When Sr3PbBr8 [C222] is calculated with r²SCAN + spin-orbit coupling, the valence-band spin splitting Δv is 4 meV, the CB spin splitting is 38 meV and the conduction-band spin-splitting constant α is 0.16 eV Å.